{"formula": "La3Rh2In3", "sg": "P31m", "case": "neutral La-on-In antisite, 24-atom cell, from the pure elements", "xc": "PET-OMAD-S (machine-learned potential)", "formation energy E_f [eV]": 0.14}
{"formula": "ZrCrAlC", "sg": "P-6m2", "case": "neutral missing Al atom (18-fold site), 32-atom cell", "xc": "optB88-vdW", "density of states N(E) averaged over approximately EF ± 0.4 eV [states/eV per atom]": 0.678, "spin polarization ratio near the Fermi energy [%]": 13.39, "net spin magnetisation per cell [μB]": 12.47, "maximum local spin moment [μB]": 1.799}
{"formula": "Na2MnSiSe4", "sg": "P-4", "case": "neutral Si-on-Mn antisite (site 2 of 2), 32-atom cell", "xc": "DFT (r2SCAN)", "net spin magnetisation per cell [μB]": 5, "maximum local spin moment [μB]": 4.412}
{"formula": "PdGeTe", "sg": "P2_13", "case": "neutral Te-on-Ge antisite, 24-atom cell, from the pure elements", "xc": "hybrid DFT (HSE06)", "remark": "doubtful: it includes the strain energy of another functional's geometry", "formation energy E_f [eV]": 0.01}
{"formula": "BaSr2Au3Zn6Ga3", "sg": "Fmm2", "xc": "DFT (r2SCAN)", "average distance between Sr and its 18 nearest neighbours [Å]": 3.498}
{"formula": "Sr4CaBi2O2", "sg": "P4/mmm", "xc": "DFT (LDA)", "remark": "doubtful: it includes the strain energy of another functional's geometry", "heat of formation [eV per atom]": -1.92}
{"formula": "Hf2Si", "sg": "I4/mcm", "xc": "DFT (r2SCAN)", "cell parameter a [Å]": 6.550, "c [Å]": 5.163, "experiment": "a = 6.48, c = 5.21 Å (tetragonal)"}
{"formula": "Ag2MnCr2S6", "sg": "C2/m", "case": "(010) surface plane, 10.2 Å film", "xc": "hybrid DFT (HSE06)", "⟨dNN⟩ [Å]": 2.338, "vertical distance between the film's topmost and bottommost nuclei [Å]": 8.778, "separation of the closest pair of atoms [Å]": 2.259}
{"formula": "Hf2TiC2", "sg": "C2/m", "case": "(010) surface plane, 9.2 Å film", "xc": "DFT (PBEsol)", "E_vac − EF [eV]": 3.80}
{"formula": "TiCrMnAl", "sg": "F-43m", "case": "(110) surface, 4.2 Å film", "xc": "optB86b-vdW+SOC", "remark": "doubtful", "E_vac − EF [eV]": 4.42}
{"formula": "TiTa2Ru4Al", "sg": "P4/mmm", "xc": "DFT (PBEsol)", "wavenumber of the lowest-lying optical phonon at the Brillouin zone centre (negative if imaginary) [1/cm]": 67.78}
{"formula": "Pb2Sn2SeTe3", "sg": "C2/m", "xc": "BEEF-vdW", "remark": "doubtful", "electron effective mass [m_e]": 0.12}
{"formula": "AuCuIn4", "sg": "P4/mmm", "case": "(101) surface, 3.7 Å film", "xc": "WC", "remark": "doubtful: it includes the strain energy of another functional's geometry", "surface formation energy [J m⁻²]": 0.74}
{"formula": "Pd3AuSn", "case": "(001) film, about 9 Å thick (on the ordered crystal's own axes), with Ag for the outermost Sn", "xc": "HISS", "density of states N(E) averaged over approximately EF ± 0.2 eV [states/eV per atom]": 0.276}
{"formula": "MgHfTi2C", "sg": "P4/mmm", "case": "neutral missing Ti atom, 30-atom cell, from the pure elements", "xc": "DFT (LDA)", "remark": "doubtful: it includes the strain energy of another functional's geometry", "formation energy E_f [eV]": 3.92}
{"formula": "Cr4Al", "case": "(110) film, about 9 Å thick ({310} on the underlying cubic axes), with V for the outermost Cr", "xc": "DFT (PBEsol)", "density of states N(E) averaged over approximately EF ± 0.2 eV [states/eV per atom]": 0.829}